Calculated properties

r2SCAN meta-GGA gives MgZnHfO4 (Imma, #74) a mean on site force constant (Mg) of 176 N/m, a mean on site force constant (Zn) of 138 N/m, a mean on site force constant (Hf) of 399 N/m and a mean on site force constant (O) of 207 N/m.
r2SCAN+U predicts that BaNiTeO6 (P312, #149) has a mean on site force constant (Ba) of 89 N/m, a mean on site force constant (Ni) of 553 N/m, a mean on site force constant (Te) of 705 N/m and a mean on site force constant (O) of 237 N/m.